Calculated properties

Calculations on the (100) tetragonal ScSrAs surface (space group P4/nmm) (d_slab = 10.6 Å) with HSE06 (remark: doubtful: it includes the strain energy of another functional's geometry) yield a surface energy of 0.79 J/m^2.